Calculated properties

Within PBEsol + a wind-force scattering model, the exchange of a host Re atom with a neighboring Re vacancy in Re2Al (space group I4/mmm) (d = 3.24 Å, Δ(x, y, z) = (0, 0, 0.34) in fractional coordinates) (remark: the same calculation in r2SCAN missed its lab check; its sign is often wrong in transition metals) is found to have a wind effective charge–resistivity product K for current along the hop direction (negative if the atom is pushed with the electrons) of -733 μΩ·cm.
The exchange of a host Al atom with a neighboring Al vacancy in Al2La (space group Fd-3m) (d = 2.88 Å, Δ(x, y, z) = (0, 0.25, 0.25) in fractional coordinates) was studied in r²SCAN + a wind-force scattering model (remark: this method missed its lab check; its sign is often wrong in transition metals), where its wind effective charge–resistivity product K for current along the hop direction (negative if the atom is pushed with the electrons) equals -125 μΩ·cm.
Within PBEsol + a wind-force scattering model, the migration of a substitutional Hf impurity atom into a neighboring V_Au in Au (space group Fm-3m) (d = 2.92 Å, Δ(x, y, z) = (0, 0.5, 0.5) in fractional coordinates) (remark: the same calculation in r2SCAN missed its lab check; may depend on the cell's size) is found to have a wind effective charge–resistivity product K for current along the hop direction (negative if the atom is pushed with the electrons) of -212 μΩ·cm.
The jump of one solute Ni atom into a neighboring Rh vacancy in Rh (space group Fm-3m) (2.69 Å jump with fractional vector 0, 0.5, 0.5) was studied in PBEsol + a wind-force scattering model (remark: the same calculation in r2SCAN missed its lab check; not relaxed in its magnetic state; the calculated sign isn't robust; its sign is often wrong in transition metals), where its wind effective charge–resistivity product K for current along the hop direction (negative if the atom is pushed with the electrons) equals -16 μΩ·cm.
Within r²SCAN + a wind-force scattering model, the migration of a substitutional Al impurity atom into a neighboring V_Ta in Ta (space group Im-3m) (d = 2.86 Å, Δ(x, y, z) = (0.5, 0.5, 0.5) in fractional coordinates) (remark: this method missed its lab check; its sign is often wrong in transition metals) is found to have a wind effective charge–resistivity product K for current along the hop direction (negative if the atom is pushed with the electrons) of 71 μΩ·cm.
The migration of a substitutional Ag impurity atom into a neighboring V_Nb in Nb (space group Im-3m) (d = 2.86 Å, Δ(x, y, z) = (0.5, 0.5, 0.5) in fractional coordinates) was studied in LAK + a wind-force scattering model (remark: the same calculation in r2SCAN missed its lab check; its sign is often wrong in transition metals), where its wind effective charge–resistivity product K for current along the hop direction (negative if the atom is pushed with the electrons) equals 41 μΩ·cm.
The migration of a substitutional Ti impurity atom into a neighboring V_W in W (space group Im-3m) (d = 2.74 Å, Δ(x, y, z) = (0.5, 0.5, 0.5) in fractional coordinates) was studied in r²SCAN + a wind-force scattering model (remark: this method missed its lab check; the calculated sign isn't robust; its sign is often wrong in transition metals), where its wind effective charge–resistivity product K for current along the hop direction (negative if the atom is pushed with the electrons) equals 27 μΩ·cm.
The migration of a substitutional Re impurity atom into a neighboring V_Ir in Ir (space group Fm-3m) (d = 2.72 Å, Δ(x, y, z) = (0, 0.5, 0.5) in fractional coordinates) was studied in RPBE + a wind-force scattering model (remark: the same calculation in r2SCAN missed its lab check; not relaxed in its magnetic state; its sign is often wrong in transition metals), where its wind effective charge–resistivity product K for current along the hop direction (negative if the atom is pushed with the electrons) equals 168 μΩ·cm.
The migration of a substitutional Cu impurity atom into a neighboring V_Ag in Ag (space group Fm-3m) (d = 2.9 Å, Δ(x, y, z) = (0, 0.5, 0.5) in fractional coordinates) was studied in RPBE + a wind-force scattering model (remark: the same calculation in r2SCAN missed its lab check), where its wind effective charge–resistivity product K for current along the hop direction (negative if the atom is pushed with the electrons) equals -103 μΩ·cm.
The exchange of a host Hf atom with a neighboring Hf vacancy in HfAl (space group Cmcm) (d = 4.12 Å, Δ(x, y, z) = (0, -0.33, 0.5) in fractional coordinates) was studied in LAK + a wind-force scattering model (remark: the same calculation in r2SCAN missed its lab check; its sign is often wrong in transition metals), where its wind effective charge–resistivity product K for current along the hop direction (negative if the atom is pushed with the electrons) equals -226 μΩ·cm.
The exchange of a host Y atom with a neighboring Y vacancy in YSi (space group Cmcm) (d = 3.69 Å, Δ(x, y, z) = (-0.5, -0.22, -0.5) in fractional coordinates) was studied in LAK + a wind-force scattering model (remark: the same calculation in r2SCAN missed its lab check; its sign is often wrong in transition metals), where its wind effective charge–resistivity product K for current along the hop direction (negative if the atom is pushed with the electrons) equals -187 μΩ·cm.
The exchange of a host Si atom with a neighboring Si vacancy in Pd2Si (space group P-62m) (Si(1b) → Si(1b) jump between equivalent sites, d = 3.5 Å, fractional displacement (0, 0, 1)) was studied in PBEsol + a wind-force scattering model (remark: the same calculation in r2SCAN missed its lab check; the crystal distorts easily, so it may depend on the cell; may depend on the cell's size; another atom leaves its site on the way; its sign is often wrong in transition metals), where its wind effective charge–resistivity product K for current along the hop direction (negative if the atom is pushed with the electrons) equals 79 μΩ·cm.